Calculated properties

According to DFT (r2SCAN), Fe8Mn3Ho3B4 in P6/mmm (remark: 4f moments left out) has a maximum atomic magnetic moment μ_max of 2.84 μB, a μ_0M_s of 1.24 T, an absolute DOS spin polarization at EF of 35 % and an energy advantage of parallel spin alignment over the best alternative arrangement of 50 meV per magnetic atom.